Calculated properties

tavorite-type LiCoSO4F, V_Li⁰ center, 32-atom supercell by r2SCAN+rVV10 => total spin magnetic moment of the cell 13 Bohr magnetons, largest single-site spin moment (m_max) 2.844 Bohr magnetons
MnBiVO5 (space group P-1, no. 2), Sn_V center, 1 of 4 replaced by GGA-PBEsol => total spin magnetic moment of the cell 1 Bohr magnetons, largest single-site spin moment (m_max) 3.965 Bohr magnetons
PNO (space group P32), C substituting for N, 16.7% C by PBEsol+D3(BJ) => total spin magnetic moment of the cell 1 Bohr magnetons, largest single-site spin moment (m_max) 0.695 Bohr magnetons
GaAl3Sb4 (space group Cc, no. 9), Ti_Al center (site 1 of 3), 1 of 12 replaced by r²SCAN => total spin magnetic moment of the cell 1 Bohr magnetons, largest single-site spin moment (m_max) 0.954 Bohr magnetons
ZnTa2N4 (space group Fd-3m), neutral Ta vacancy, 28-atom cell by GGA-PBEsol => total spin magnetic moment of the cell 0.986 Bohr magnetons, largest single-site spin moment (m_max) 0.160 Bohr magnetons
2H-tungsten diselenide (space group P63/mmc, no. 194), Co_W center, 1 of 8 replaced by r2SCAN+rVV10 (remark: doubtful: the moment doesn't fit the electron count, so bands are partly filled on this k-mesh) => total spin magnetic moment of the cell 2.251 Bohr magnetons, largest single-site spin moment (m_max) 1.709 Bohr magnetons
Cs2Li3Br5 (space group C2/m, no. 12), Se_Br center (4-fold site), 1 of 15 replaced by r²SCAN => total spin magnetic moment of the cell 1 Bohr magnetons, largest single-site spin moment (m_max) 0.527 Bohr magnetons
potassium μ-oxo-bis(pentachlororuthenate(IV)) (space group I4/mmm, no. 139), Te_Cl center (1-fold site), 1 of 20 replaced by r²SCAN => total spin magnetic moment of the cell 1 Bohr magnetons, largest single-site spin moment (m_max) 0.871 Bohr magnetons
Na2YInI6 (space group R3, no. 146), Mn_Na center (site 2 of 2), 1 of 6 replaced by GGA-PBEsol => total spin magnetic moment of the cell 4 Bohr magnetons, largest single-site spin moment (m_max) 3.931 Bohr magnetons
rock-salt MgSe (space group Fm-3m), Hf substituting for Mg, 1 in 16 by GGA-PBEsol (remark: doubtful: the moment doesn't fit the electron count, so bands are partly filled on this k-mesh) => total spin magnetic moment of the cell 1.124 Bohr magnetons, largest single-site spin moment (m_max) 0.611 Bohr magnetons
alpha-nickel molybdate, Pt_Ni center (site 2 of 2), 1 of 4 replaced by PBEsol+SOC => total spin magnetic moment of the cell 5.975 Bohr magnetons, largest single-site spin moment (m_max) 1.508 Bohr magnetons, maximum absolute m_orb over all atomic sites 0.177 Bohr magnetons
NaNpCO5 (space group Pmn21, no. 31), V_O⁰ center (site 3 of 4), 32-atom supercell by r2SCANh => total spin magnetic moment of the cell 10 Bohr magnetons, largest single-site spin moment (m_max) 3.690 Bohr magnetons
defect chalcopyrite HgAl2S4, Zn_Al center (site 2 of 2), 1 of 16 replaced by GGA-PBEsol => total spin magnetic moment of the cell 0.971 Bohr magnetons, largest single-site spin moment (m_max) 0.082 Bohr magnetons
RbAg3Se2 (space group P-3m1, no. 164), As_Se center, 1 of 12 replaced by SOGGA (remark: doubtful: the moment doesn't fit the electron count, so bands are partly filled on this k-mesh) => total spin magnetic moment of the cell 0.576 Bohr magnetons, largest single-site spin moment (m_max) 0.112 Bohr magnetons
double perovskite Ca2ScOsO6, Y_Sc center, 1 of 4 replaced by r²SCAN (remark: not the ground state) => total spin magnetic moment of the cell 12 Bohr magnetons
VMoF6 (space group R-3, no. 148), Vac_Mo⁰ center, 32-atom supercell by r²SCAN => total spin magnetic moment of the cell 14 Bohr magnetons, largest single-site spin moment (m_max) 1.894 Bohr magnetons